Simulation summary

At the BEEF-vdW on rescaled rev-vdW-DF2 geometries level, outward F diffusion at ScSi(010) (Sc-terminated) (axes c < a < b, the most weakly bound atom of an adsorbed layer of 10.3 F atoms/nm² (6 per cell), with the others left on the surface, from its most stable site up to 2.15 Å deep to that on the surface) (remark: not checked against measurements; metastable, as a structure with another adatom moved lies lower; the saddle leads to a state with another adatom moved; not the effective barrier, as the route passes a lower minimum that would trap the atom) shows an energy of the saddle point relative to the starting site, without zero-point energy of 0.03 eV.

At the RPBE on rescaled rev-vdW-DF2 geometries level, O migration (inward) at TaSi₂(101̄2) (Si termination) (4.9 oxygen adatoms per square nanometer (5 per cell), all left on the surface but the most weakly bound, which moves from its best buried site no deeper than 2.15 Å to its best site 2.15 to 4.3 Å deep) (remark: not checked against measurements; not the effective barrier, as the route passes a lower minimum that would trap the atom) shows an energy of the saddle point relative to the starting site, without zero-point energy of 2.31 eV.

According to r2SCAN+rVV10 on rescaled rev-vdW-DF2 geometries, inward diffusion of B on N-terminated ε-TaN (101̄1) (1.2 B atoms per nm², from the lowest-energy adsorption site to the lowest-energy subsurface site at depth ≤ 2.15 Å) (remark: not checked against measurements; a lower route may have been missed; the saddle leads to a state with a displaced host atom; not the effective barrier, as the route passes a lower minimum that would trap the atom) has an energy of the saddle point relative to the starting site, without zero-point energy of 2.72 eV.

According to BEEF-vdW on rescaled rev-vdW-DF2 geometries, outward F diffusion at the Si-terminated (101̄1) facet of hexagonal MoSi₂ (F coverage 5.6 nm⁻² (4 per cell), least strongly bound atom, lowest-energy site at depth 2.15–4.3 Å → lowest-energy subsurface site at depth ≤ 2.15 Å, others stay on the surface) (remark: not checked against measurements; metastable, as a structure with a displaced host atom lies lower; the saddle leads to a state with a displaced host atom; not the effective barrier, as the route passes a lower minimum that would trap the atom) has an energy of the saddle point relative to the starting site, without zero-point energy of 0.17 eV.